Computed values

At the r2SCAN level, Ca6RuO8 in I4/mmm shows a largest atomic spin magnetic moment of 1.319 μ_B.
According to HSE06, the (010) surface of BaMo2F8 in Immm (12.5 Å film) (remark: not the ground state) has a conduction band minimum below the vacuum level of 3.04 eV.
At the r2SCAN level, a Sr substitutional on Y in YRu2CP in C2/c (1-in-6 replacement) shows an average DOS within approximately ±0.4 eV of the Fermi level of 0.372 states/eV per atom.
According to GFN1-xTB (tight binding), a neutral C vacancy (site 2 of 4) in MoSi3C4 in P1 (32-atom cell) (remark: doubtful: the cells may differ in a second way, such as a distortion that only some of them made, so their differences needn't come from the stated change) has an average DOS within approximately ±0.4 eV of the Fermi level of 0.283 states/eV per atom.
At the SCAN level, the (1 1 0) surface of TlCl in Fm-3m (11.2 Å thin film) (remark: doubtful: it includes the strain energy of another functional's geometry) shows a surface energy per unit area of 0.21 J/m^2.
At the r2SCAN level, KMnSbI6 in P312 (remark: doubtful) shows a m_h* (harmonic average over directions) of 2.118 m0.
According to rVV10, Sn2PtS5Se in Cm has a lowest ω_opt(Γ) (< 0 if imaginary) of 61.04 1/cm.
According to PBEsol, a neutral Se vacancy (site 1 of 2) in La5PSe4 in I4/mmm (30-atom cell, from the pure elements) has a formation energy of 4.71 eV.
At the r2SCAN level, the (0 0 1) surface of Mn2Pd3Au6 in C2/m (9.8 Å thin film) shows a vacuum work function of 4.86 eV.
According to r2SCAN+rVV10, Fe3Co4NiB4 in Cmm2 has an average DOS within approximately ±0.4 eV of the Fermi level of 0.537 states/eV per atom, an electron spin polarization in an energy window around E_F of -52.94 % and a largest atomic spin magnetic moment of 2.563 μ_B.
At the r2SCAN level, Hf substituting for Ta in Ta2V2C3 in P-1 (1 in 10) shows a unit-cell edge length a of 3.071 Å, a unit-cell parameter b of 5.206 Å, a cell length c of 5.399 Å, an average bond length at the dopant site (5 nearest neighbors) of 2.248 Å and a lattice volume change on a per-atom basis of 0.625 %.
According to PBEsol, a neutral P antisite on the Ru site in skutterudite CeRu4P12 (34 atoms per supercell, pure elements as reference) has a formation energy of 3.90 eV.
At the PET-OMAD-S (machine-learned potential) level, a neutral Pt antisite on the Ag site in Pt2AgGa2 in P4/mbm (30 atoms per supercell, pure elements as reference) shows a formation energy of -0.08 eV.
At the r2SCAN level, Se substituting for Te (site 3 of 3) in Sc5SiTe5 in P-1 (1 in 15) shows an average DOS within approximately ±0.4 eV of the Fermi level of 0.301 states/eV per atom.
At the PBEsol level, the (11-20) surface of BaCuTeO6 in P312 (5.1 Å film) shows a surface energy per unit area of 0.83 J/m^2.
According to optB86b-vdW, the (1 0 0) surface of α-USi2 (3.8 Å thin film) has an average DOS within approximately ±0.2 eV of the Fermi level of 2.986 states/eV per atom.
At the HSE06 level, a neutral Ti antisite on the W site in K2TiWN4 in I-4 (40-atom host supercell) shows a calculated maximum gap around the Fermi energy of 2.528 eV, a calculated HOMO-LUMO energy gap ΔE_HL of 0.000 eV, a total magnetic moment per cell of 2 μ_B and a largest atomic spin magnetic moment of 0.324 μ_B.
According to AM05, Sr2GeO4 in P21/c has a calculated energy gap of 3.75 eV.
At the r2SCAN+rVV10 level, Ni5SnSe2 in I4/mmm shows a unit-cell edge length a of 3.659 Å, a cell length c of 18.10 Å, a mass density of 7.813 g/cm3, a mean nearest-neighbor separation of 2.382 Å and an average layer-to-layer distance of 9.048 Å.
At the PBEsol level, B2AsP in P-4m2 (remark: doubtful) shows an ε_s of 9.8.
At the r2SCAN level, a Sb substitutional on As in a sheet of AsP (1-in-16 replacement) shows a unit-cell edge length a of 3.450 Å, a unit-cell parameter b of 5.955 Å, a thickness between the outermost atoms of 1.667 Å, an average bond length at the dopant site (3 nearest neighbors) of 2.584 Å and a ΔA_atom/A_atom of 0.926 %.
At the HSE06 level, the (10-10) surface of Sc4PdCu2Ga in R-3m (5.3 Å thin film) (remark: doubtful: it includes the strain energy of another functional's geometry) shows a surface energy per unit area of 1.52 J/m^2.
At the TASK level, a neutral native Si interstitial in GeSi7 in Pmn2_1 (32-atom host supercell) shows a calculated HOMO-LUMO energy gap ΔE_HL of 0.000 eV.
At the r2SCAN level, the (1 0 0) surface of Nb4Pt in C2/m (13.2 Å thin film) shows a surface energy per unit area of 3.23 J/m^2.